First-principles data

r2SCAN meta-GGA gives Ca2Ti2S3O3 (space group Fmm2) a formation energy of -2.57 eV/atom.